Calculated properties

[HSE06 hybrid DFT] interfacial N dangling bond backed by three Ga, with F added, in Al₂SiO₅/GaN(0001), d = 1.2 Å into GaN, interface 2: N-polar GaN(000-1)/Al₂SiO₅ (remark: one site in one model; the site was built around H, so may be tight; a lower structure may be missing; the passivant doesn't stay bonded at the defect; the defect moves or rebonds away from this site; its depth differs with its charge; not checked against measurements): binding energy (positive if bound) relative to interstitial F 5.1 Å into the GaN (Fermi level at mid-gap of GaN) = 3.31 eV, binding energy (positive if bound) relative to interstitial F 5.1 Å into the GaN (Fermi level at the CBM of GaN) = 3.04 eV